First-principles data

Q: What does r2SCAN meta-GGA give for interstitial B at the (113) twin grain boundary in C54-phase TiSi$_{2}$ (most stable interstitial site, one solute atom per 0.72 nm², with a the shortest axis and c the longest) (remark: not checked against measurements)?
A: The segregation energy relative to an interstitial site in bulk TiSi$_{2}$ (negative = favourable) is -0.74 eV.